Relaxed structures from a DFT study of Na on Zn's site at the perfect screw dislocation in ZnSe (F-43m)

They can include metastable forms and reference structures, such as a clean host or a free molecule. Learned potentials proposed many of the starting structures, and made any amorphous part.

The defect in the dipole's cell (NaSe288Zn287, charge +1), relaxed in r2SCAN:
576
Lattice="21.2817 -19.6264 2.0022 20.5827 19.6264 -2.0039 0 0 16.0278" pbc="T T T"
Zn 30.056 10.249 -0.946
Se 13.791 9.326 -0.833
Se 27.721 9.485 -0.751
Zn 16.109 10.136 -0.667
Se 16.104 12.595 -0.674
Se 25.413 6.187 -0.564
Se 20.761 9.387 -0.575
Zn 23.069 10.231 -0.598
Zn 25.377 13.525 -0.621
Se 18.462 6.085 -0.539
Zn 20.765 6.932 -0.505
Se 23.066 12.687 -0.543
Zn 18.414 13.425 -0.548
Zn 18.485 3.631 -0.354
Zn 25.413 3.742 -0.384
Se 18.392 15.886 -0.401
Zn 20.694 16.737 -0.353
Se 20.57 19.187 -0.073
Se 20.958 -0.432 0.046
Zn 16.348 0.342 0.047
Zn 23.234 0.436 0.046
Zn 40.626 0.381 -0.007
Se 27.779 -0.367 0.104
Se 14.084 -0.51 0.151
Zn 21.04 -2.878 0.318
Se 5.649 2.919 0.318
Se 25.733 -3.634 0.423
Zn 35.876 3.602 0.428
Zn 14.11 -2.928 0.537
Zn 28.059 -2.823 0.52
Zn 7.923 3.794 0.588
Se 33.597 2.707 0.657
Se 7.958 6.222 0.713
Se 30.378 -6.964 0.79
Zn 11.806 -6.16 0.916
Se 32.717 -3.84 0.921
Se 11.802 -3.725 0.941
Zn 31.24 6.958 0.921
Se 10.294 9.383 0.945
Zn 32.718 -6.285 1.027
Se 31.231 9.409 1.019
Zn 10.308 6.925 1.052
Zn 12.629 10.14 1.148
Se 9.469 -6.926 1.171
Se 28.892 6.26 1.218
Zn 35.012 -3.143 1.338
Se 12.674 2.723 1.308
Zn 28.848 3.842 1.332
Se 14.969 6.042 1.328
Se 17.278 9.337 1.35
Zn 26.552 10.281 1.278
Zn 14.94 13.396 1.322
Zn 7.102 -2.851 1.44
Zn 17.28 6.878 1.443
Zn 24.243 6.989 1.446
Se 24.243 9.441 1.398
Zn 19.587 10.179 1.424
Se 26.556 12.733 1.36
Zn 14.98 3.574 1.513
Se 21.943 6.138 1.508
Se 19.582 12.638 1.456
Zn 21.89 13.48 1.472
Se 4.772 -3.643 1.55
Se 34.762 -0.682 1.638
Se 26.595 2.918 1.616
Se 21.863 15.937 1.629
Se 19.675 2.829 1.68
Zn 21.965 3.687 1.688
Se 6.879 -0.376 1.832
Zn 2.276 0.434 1.925
Zn 19.794 0.388 2.024
Se 17.519 -0.473 2.073
Se 24.411 -0.385 2.073
Zn 12.788 0.285 2.059
Zn 37.286 0.431 2.066
Zn 26.692 0.491 2.129
Se 19.98 -16.803 2.298
Zn 22.287 -15.94 2.277
Se 22.222 -3.684 2.339
Zn 8.988 0.632 2.252
Zn 4.474 3.743 2.332
Se 22.278 -13.491 2.449
Zn 17.573 -2.916 2.357
Zn 24.52 -2.83 2.383
Se 37.046 2.81 2.431
Zn 17.627 -12.727 2.514
Zn 24.583 -12.632 2.506
Zn 19.936 -9.432 2.533
Se 19.937 -6.981 2.507
Zn 22.241 -6.135 2.49
Se 15.28 -3.758 2.532
Se 15.316 -13.571 2.637
Se 17.628 -10.277 2.608
Se 24.598 -10.18 2.559
Se 26.938 -6.874 2.604
Zn 15.289 -6.198 2.636
Se 29.343 -3.552 2.592
Se 9.135 3.006 2.614
Zn 26.911 -9.334 2.679
Zn 12.977 -9.439 2.817
Zn 29.266 -6.044 2.755
Se 32.634 -0.535 2.768
Zn 32.35 3.654 2.77
Se 12.972 -6.995 2.889
Se 32.428 6.108 2.871
Zn 31.765 -2.979 2.951
Zn 10.652 -2.847 2.973
Se 33.905 -7.03 3.073
Se 11.476 6.082 3.101
Zn 30.057 10.249 3.057
Zn 8.302 -6.085 3.212
Se 10.778 -0.448 3.223
Se 30.078 2.919 3.175
Zn 11.522 3.621 3.218
Se 13.793 9.328 3.18
Zn 13.807 6.869 3.299
Zn 27.719 7.032 3.255
Se 27.726 9.475 3.261
Zn 16.11 10.139 3.338
Se 16.108 12.597 3.333
Se 36.199 -3.766 3.407
Se 8.305 -3.623 3.385
Se 25.42 6.186 3.444
Se 20.761 9.39 3.431
Zn 23.068 10.235 3.409
Zn 25.376 13.527 3.386
Se 18.462 6.087 3.467
Zn 20.765 6.935 3.5
Se 23.064 12.691 3.464
Zn 18.416 13.434 3.463
Zn 38.507 -2.951 3.613
Zn 3.586 -2.847 3.586
Se 16.19 2.777 3.569
Zn 25.431 3.737 3.613
Se 18.391 15.892 3.608
Se 23.145 2.876 3.71
Zn 18.484 3.633 3.651
Zn 20.692 16.744 3.653
Se 3.446 -0.395 3.893
Zn 5.707 0.5 3.883
Se 20.597 19.193 3.936
Se 38.427 -0.494 3.963
Zn 23.24 0.433 4.042
Zn 40.721 0.393 3.965
Se 20.963 -0.431 4.053
Se 27.889 -0.392 4.095
Zn 16.347 0.343 4.053
Se 14.083 -0.51 4.158
Se 23.468 -16.753 4.254
Zn 18.806 -15.984 4.333
Zn 21.044 -2.877 4.322
Se 5.651 2.922 4.321
Se 18.749 -3.726 4.37
Se 25.709 -3.666 4.408
Se 18.793 -13.538 4.503
Se 25.755 -13.44 4.509
Zn 21.105 -12.688 4.462
Se 21.107 -10.238 4.533
Se 23.417 -6.942 4.504
Zn 18.766 -6.173 4.508
Zn 14.109 -2.928 4.544
Zn 27.996 -2.793 4.487
Na 30.397 0.565 4.497
Zn 35.9 3.627 4.527
Zn 16.463 -9.455 4.626
Zn 23.414 -9.393 4.554
Se 16.46 -7.01 4.629
Zn 25.726 -6.112 4.58
Zn 7.925 3.797 4.592
Zn 14.16 -12.717 4.672
Zn 28.061 -12.603 4.696
Se 28.072 -10.157 4.703
Se 7.959 6.225 4.717
Se 14.148 -10.27 4.792
Se 30.406 -6.935 4.797
Zn 33.467 0.468 4.826
Se 33.536 2.884 4.784
Zn 30.405 -9.399 4.912
Zn 11.805 -6.16 4.922
Se 11.801 -3.725 4.948
Zn 31.238 6.956 4.91
Se 10.294 9.389 4.949
Se 32.785 -3.775 5.041
Se 31.229 9.407 5.023
Zn 32.746 -6.234 5.063
Zn 10.308 6.931 5.056
Se 9.468 -6.925 5.177
Zn 28.915 3.761 5.182
Se 28.911 6.2 5.22
Zn 12.628 10.146 5.159
Se 12.674 2.723 5.314
Se 14.97 6.043 5.335
Zn 26.553 10.281 5.283
Zn 14.953 13.382 5.339
Zn 35.08 -2.976 5.448
Zn 7.101 -2.85 5.446
Zn 17.28 6.879 5.449
Zn 24.243 6.989 5.445
Se 17.279 9.338 5.356
Se 24.243 9.441 5.404
Zn 19.586 10.181 5.431
Se 26.555 12.733 5.366
Zn 14.98 3.574 5.52
Se 21.942 6.14 5.513
Se 19.583 12.639 5.464
Zn 21.889 13.484 5.48
Se 4.77 -3.64 5.558
Se 26.635 2.906 5.606
Se 21.86 15.94 5.638
Se 19.675 2.829 5.685
Zn 21.964 3.689 5.687
Se 6.879 -0.374 5.838
Zn 2.296 0.438 5.933
Se 35.184 -0.573 6.041
Zn 19.793 0.389 6.028
Zn 37.389 0.407 6.024
Zn 26.678 0.454 5.981
Se 17.519 -0.473 6.079
Se 24.407 -0.395 6.083
Zn 12.787 0.285 6.066
Se 20.002 -16.796 6.295
Zn 22.302 -15.932 6.279
Se 22.227 -3.684 6.345
Zn 8.988 0.634 6.257
Zn 4.482 3.745 6.338
Zn 17.573 -2.916 6.363
Zn 24.53 -2.84 6.376
Se 37.134 2.812 6.442
Se 22.283 -13.486 6.454
Zn 17.632 -12.719 6.531
Zn 24.587 -12.634 6.513
Zn 19.939 -9.429 6.54
Se 19.939 -6.979 6.512
Zn 22.244 -6.135 6.495
Se 15.28 -3.757 6.538
Se 17.63 -10.27 6.616
Se 24.593 -10.184 6.565
Se 26.915 -6.895 6.61
Zn 15.289 -6.197 6.643
Se 29.246 -3.617 6.569
Se 9.135 3.008 6.619
Se 15.313 -13.55 6.657
Zn 26.905 -9.349 6.688
Zn 12.976 -9.439 6.823
Zn 29.239 -6.087 6.762
Se 31.825 -0.451 6.806
Se 12.972 -6.995 6.895
Zn 32.414 3.744 6.874
Se 32.4 6.169 6.909
Zn 31.582 -2.928 6.979
Zn 10.65 -2.847 6.98
Se 33.913 -7.026 7.094
Se 11.475 6.083 7.106
Zn 30.055 10.246 7.061
Zn 8.3 -6.084 7.218
Se 10.777 -0.448 7.229
Zn 11.521 3.622 7.223
Zn 27.722 7.011 7.24
Se 13.794 9.327 7.187
Se 30.062 3.008 7.289
Zn 13.806 6.869 7.307
Se 27.728 9.459 7.258
Zn 16.113 10.132 7.349
Se 8.303 -3.622 7.393
Se 25.421 6.178 7.442
Se 20.76 9.391 7.438
Zn 23.067 10.235 7.414
Se 16.116 12.586 7.351
Zn 25.374 13.528 7.393
Se 36.238 -3.797 7.454
Se 18.462 6.085 7.471
Zn 20.763 6.935 7.505
Se 23.063 12.692 7.472
Zn 18.418 13.433 7.474
Zn 38.524 -2.928 7.638
Zn 3.583 -2.844 7.595
Se 16.189 2.775 7.575
Zn 25.437 3.731 7.583
Se 18.399 15.887 7.629
Se 23.149 2.877 7.706
Zn 18.483 3.632 7.656
Zn 20.694 16.744 7.669
Zn 29.976 0.665 7.79
Se 3.453 -0.393 7.906
Zn 5.713 0.5 7.893
Se 38.496 -0.481 7.983
Zn 23.235 0.439 8.043
Zn 40.762 0.4 7.99
Se 20.616 19.192 7.965
Se 20.961 -0.431 8.058
Se 27.876 -0.377 8.121
Zn 16.346 0.341 8.059
Zn 33.836 0.334 8.066
Se 14.082 -0.511 8.164
Se 23.477 -16.749 8.259
Zn 18.855 -15.958 8.341
Zn 21.044 -2.877 8.326
Se 5.654 2.922 8.329
Se 18.749 -3.725 8.376
Se 25.726 -3.635 8.419
Se 18.815 -13.517 8.511
Se 25.76 -13.439 8.516
Zn 21.122 -12.671 8.471
Se 21.115 -10.224 8.54
Se 23.424 -6.929 8.512
Zn 18.767 -6.172 8.514
Zn 28.052 -2.847 8.53
Zn 35.919 3.617 8.504
Zn 16.465 -9.451 8.635
Zn 23.422 -9.381 8.561
Se 16.461 -7.007 8.636
Zn 25.733 -6.093 8.587
Zn 14.109 -2.928 8.551
Zn 7.928 3.796 8.6
Zn 14.157 -12.704 8.699
Zn 28.065 -12.604 8.704
Se 28.074 -10.159 8.711
Se 33.614 2.752 8.712
Se 7.961 6.224 8.725
Se 14.146 -10.26 8.803
Se 30.403 -6.938 8.803
Zn 30.408 -9.399 8.92
Zn 11.804 -6.161 8.929
Se 11.801 -3.726 8.954
Se 32.741 -3.731 9.017
Zn 31.225 6.987 8.954
Se 10.295 9.387 8.956
Se 31.224 9.429 9.042
Zn 32.734 -6.184 9.056
Zn 10.31 6.929 9.063
Se 9.467 -6.928 9.182
Se 28.893 6.23 9.239
Zn 12.625 10.157 9.159
Se 12.672 2.723 9.321
Zn 28.841 3.807 9.333
Se 14.97 6.038 9.34
Zn 26.554 10.275 9.28
Zn 14.94 13.393 9.336
Zn 35.054 -2.958 9.434
Zn 24.242 6.984 9.446
Se 17.283 9.328 9.363
Se 24.244 9.437 9.406
Zn 19.588 10.178 9.44
Se 26.556 12.728 9.368
Zn 7.097 -2.85 9.455
Zn 14.979 3.57 9.526
Se 21.941 6.138 9.516
Zn 17.282 6.871 9.456
Se 19.585 12.637 9.476
Zn 21.89 13.482 9.49
Se 4.766 -3.64 9.567
Se 26.589 2.915 9.623
Se 19.675 2.829 9.689
Zn 21.964 3.688 9.687
Se 21.859 15.938 9.655
Se 35.059 -0.544 9.929
Se 6.87 -0.375 9.855
Zn 2.307 0.439 9.951
Zn 19.79 0.388 10.032
Zn 37.31 0.357 9.992
Se 17.517 -0.473 10.085
Se 24.407 -0.394 10.077
Zn 12.785 0.285 10.072
Zn 26.662 0.494 10.061
Se 20.028 -16.788 10.307
Zn 22.32 -15.924 10.288
Zn 8.98 0.631 10.273
Zn 4.487 3.747 10.347
Se 22.223 -3.683 10.352
Zn 17.575 -2.916 10.371
Zn 24.523 -2.843 10.387
Se 37.13 2.786 10.435
Se 22.291 -13.479 10.463
Zn 17.636 -12.718 10.538
Zn 24.593 -12.63 10.52
Zn 19.939 -9.427 10.548
Se 19.937 -6.977 10.52
Zn 22.242 -6.135 10.502
Se 15.281 -3.756 10.546
Se 17.63 -10.269 10.623
Se 24.593 -10.182 10.572
Se 26.907 -6.898 10.616
Se 29.24 -3.637 10.594
Se 9.132 3.005 10.63
Se 15.322 -13.556 10.661
Zn 26.904 -9.351 10.694
Zn 15.29 -6.196 10.651
Se 31.689 -0.433 10.704
Zn 12.976 -9.433 10.836
Zn 29.232 -6.104 10.769
Zn 32.428 3.661 10.805
Se 12.972 -6.991 10.904
Se 32.407 6.11 10.893
Zn 10.65 -2.848 10.986
Zn 31.562 -2.843 10.975
Se 33.902 -7.014 11.085
Se 11.473 6.08 11.114
Zn 30.051 10.257 11.08
Zn 8.301 -6.087 11.224
Se 10.776 -0.449 11.236
Zn 11.519 3.619 11.231
Se 13.794 9.321 11.184
Se 30.055 3.017 11.317
Zn 13.806 6.864 11.31
Zn 27.707 7.036 11.26
Se 27.721 9.477 11.268
Se 16.115 12.578 11.34
Se 36.216 -3.785 11.444
Se 8.303 -3.625 11.397
Se 20.762 9.386 11.445
Zn 16.113 10.124 11.35
Zn 23.07 10.23 11.419
Zn 25.378 13.524 11.396
Se 18.462 6.084 11.481
Se 25.411 6.186 11.453
Zn 20.765 6.931 11.512
Se 23.067 12.686 11.477
Zn 18.414 13.433 11.48
Zn 38.504 -2.928 11.639
Zn 3.58 -2.844 11.606
Se 16.19 2.775 11.583
Zn 25.408 3.744 11.616
Se 18.384 15.892 11.635
Zn 29.895 0.65 11.69
Se 23.132 2.874 11.715
Zn 18.484 3.63 11.663
Zn 20.681 16.744 11.677
Se 3.438 -0.395 11.935
Zn 33.679 0.326 11.904
Zn 5.699 0.498 11.912
Se 38.454 -0.481 11.973
Zn 23.228 0.435 12.045
Zn 40.728 0.394 11.99
Se 20.547 19.19 11.994
Se 20.956 -0.434 12.062
Se 27.814 -0.378 12.137
Zn 16.346 0.341 12.067
Se 14.082 -0.51 12.171
Se 23.485 -16.747 12.271
Zn 18.844 -15.973 12.341
Zn 21.046 -2.879 12.338
Se 5.648 2.92 12.343
Se 18.75 -3.727 12.385
Se 25.704 -3.644 12.431
Se 18.812 -13.527 12.517
Se 25.761 -13.439 12.524
Zn 21.117 -12.677 12.476
Se 21.111 -10.228 12.547
Se 23.416 -6.934 12.52
Zn 18.766 -6.174 12.523
Zn 28.021 -2.852 12.528
Zn 35.904 3.6 12.476
Zn 16.461 -9.457 12.642
Zn 23.417 -9.385 12.568
Se 16.46 -7.011 12.644
Zn 25.724 -6.102 12.595
Zn 14.109 -2.928 12.558
Zn 7.923 3.793 12.61
Zn 14.153 -12.72 12.697
Zn 28.066 -12.606 12.711
Se 28.072 -10.162 12.718
Se 33.599 2.735 12.69
Se 7.957 6.22 12.734
Se 14.143 -10.272 12.809
Se 30.398 -6.948 12.809
Zn 30.406 -9.407 12.927
Zn 11.805 -6.158 12.938
Zn 31.235 6.959 12.943
Se 11.801 -3.724 12.961
Se 32.719 -3.732 13.003
Se 10.29 9.38 12.966
Se 31.227 9.409 13.042
Zn 32.726 -6.184 13.05
Zn 10.306 6.923 13.072
Se 9.466 -6.92 13.193
Se 28.888 6.248 13.243
Zn 12.625 10.134 13.158
Se 12.674 2.723 13.329
Zn 28.833 3.827 13.337
Se 14.969 6.041 13.348
Zn 26.549 10.284 13.293
Zn 14.938 13.358 13.325
Zn 35.015 -2.951 13.41
Se 17.279 9.334 13.373
Se 24.242 9.439 13.417
Zn 19.588 10.175 13.445
Se 26.555 12.735 13.378
Zn 7.102 -2.853 13.46
Zn 14.98 3.573 13.534
Se 21.94 6.136 13.527
Zn 17.281 6.875 13.465
Zn 24.238 6.987 13.463
Se 19.585 12.633 13.477
Zn 21.892 13.477 13.493
Se 4.772 -3.644 13.571
Se 26.58 2.927 13.635
Se 19.671 2.827 13.699
Zn 21.96 3.686 13.704
Se 21.862 15.934 13.651
Se 34.995 -0.517 13.786
Se 6.878 -0.377 13.858
Zn 2.256 0.432 13.972
Zn 19.794 0.387 14.043
Zn 37.249 0.369 13.957
Se 17.518 -0.474 14.093
Se 24.379 -0.397 14.086
Zn 12.787 0.286 14.08
Zn 26.62 0.508 14.08
Se 20.02 -16.793 14.313
Zn 22.312 -15.929 14.293
Zn 8.986 0.632 14.277
Se 22.225 -3.685 14.365
Zn 17.573 -2.917 14.378
Zn 24.528 -2.844 14.411
Se 37.113 2.79 14.428
Zn 4.471 3.739 14.358
Se 22.286 -13.484 14.469
Zn 17.629 -12.725 14.538
Zn 24.588 -12.635 14.526
Se 19.938 -6.98 14.529
Zn 22.243 -6.136 14.514
Se 17.629 -10.275 14.63
Se 24.587 -10.187 14.579
Zn 19.937 -9.43 14.556
Se 26.897 -6.905 14.625
Se 15.28 -3.759 14.552
Se 29.213 -3.653 14.593
Se 9.134 3.006 14.637
Se 15.317 -13.568 14.662
Zn 26.898 -9.357 14.699
Zn 15.289 -6.198 14.658
Zn 12.975 -9.439 14.84
Zn 29.221 -6.118 14.77
Se 31.61 -0.464 14.775
Zn 32.433 3.653 14.789
Se 12.971 -6.996 14.91
Se 32.41 6.103 14.897
Zn 31.528 -2.872 14.951
Zn 10.652 -2.846 14.994
Se 33.901 -7.041 15.073
Se 11.475 6.08 15.122
Zn 8.301 -6.083 15.235
Se 10.779 -0.448 15.245
Zn 11.521 3.62 15.239
Se 30.053 3.054 15.304
Zn 13.806 6.867 15.319
Zn 27.706 7.045 15.27
Se 36.219 -3.814 15.391
Se 8.305 -3.622 15.406
Zn 3.585 -2.851 15.608
Se 16.19 2.776 15.591
Zn 38.492 -2.944 15.651
Zn 33.661 0.385 15.703
Zn 29.818 0.71 15.652
Se 23.134 2.874 15.727
Se 3.444 -0.4 15.924
Zn 5.705 0.498 15.908
Se 38.284 -0.486 16.02
Se 23.464 -16.754 16.283
Zn 18.83 -15.974 16.338
Se 18.746 -3.728 16.391
Se 18.808 -13.529 16.521
Se 25.751 -13.446 16.533
Zn 21.114 -12.679 16.482
Se 23.425 -6.93 16.53
Zn 18.764 -6.175 16.53
Se 21.113 -10.23 16.555
Zn 16.46 -9.46 16.648
Zn 23.42 -9.383 16.578
Zn 25.734 -6.091 16.61
Zn 14.152 -12.723 16.695
Zn 28.057 -12.614 16.72
Se 28.062 -10.17 16.724
Se 16.458 -7.014 16.65
Se 14.143 -10.276 16.814
Zn 30.394 -9.422 16.938
